Calculated properties

gaseous Al(CH2SiMe3)Cl2 (name: dichloro(trimethylsilylmethyl)aluminium) was studied in binary-encounter-Bethe (BEB) theory on Hartree-Fock orbitals with an ωB97M-V threshold (remark: not checked against measurements), where its maximum total ionisation cross section by electron impact equals 22.7 Å² and its incident electron energy at maximum ionization cross section equals 70 eV.